{"compound": "monoclinic In5GaAs2Sb4", "space_group": "Cm", "system": "(010)-plane biaxial strain: +0.5%", "method": "optPBE-vdW", "V/N [Å³ per atom]": 34}
{"compound": "cubic Ba2GaNbO6", "space_group": "Fm-3m", "method": "r²SCAN", "E_form [eV atom⁻¹]": -3.0}
{"compound": "hexagonal CsNbS2", "space_group": "P-6m2", "method": "PET-OMat-S (machine-learned potential)", "C44 [GPa]": 35.34, "Poisson's ratio (Voigt–Reuss–Hill average)": 0.255, "speed of sound (longitudinal, polycrystalline) [km/s]": 4.864, "S-wave velocity of the polycrystalline material [km/s]": 2.790, "elastic Debye temperature θD [K]": 324.6}
{"compound": "tetragonal Ta6TiRu", "space_group": "I4/mmm", "method": "PET-MAD-S 1.6 (machine-learned potential)", "shear modulus (VRH average) [GPa]": 57.93, "modulus of elasticity (Hill average) [GPa]": 154.4, "C11 [GPa]": 234.7, "C12 [GPa]": 112.8, "C13 [GPa]": 116.4, "C33 [GPa]": 224.1}